Calculated properties

DFT (r2SCAN) gives interstitial Ar in hexagonal La2O3 (P-3m1) a distance between Ar and its nearest neighbor O in the 0 charge state of 2.58 angstrom. DFT (r2SCAN) predicts that an Ar interstitial (Ar(i)) in cubic Y2O3 (#206) (remark: this charge state isn't settled) has a distance between Ar and its nearest neighbor O in the -1 charge state of 2.53 angstrom and a distance between Ar and its nearest neighbor O in the -2 charge state of 2.52 angstrom. DFT (r2SCAN) gives interstitial Ar in ZrO2 (Pca21) (remark: this charge state isn't settled) a distance between Ar and its nearest neighbor O in the -2 charge state of 2.42 angstrom. hybrid DFT (HSE06) predicts that interstitial Ar in rhombohedral BaTiO3 (R3m) (remark: the guest may have taken a host atom's site) has a distance between Ar and its nearest neighbor O in the +3 charge state of 2.38 angstrom, a distance between Ar and its nearest neighbor O in the +2 charge state of 2.33 angstrom and a distance between Ar and its nearest neighbor Ti in the 0 charge state of 2.45 angstrom. hybrid DFT (HSE06) predicts that an Ar interstitial (Ar(i)) in sinoite (Si2ON2) (remark: this charge state isn't settled) has a distance between Ar and its nearest neighbor O in the 0 charge state of 2.53 angstrom and a distance between Ar and its nearest neighbor O in the -2 charge state of 2.54 angstrom.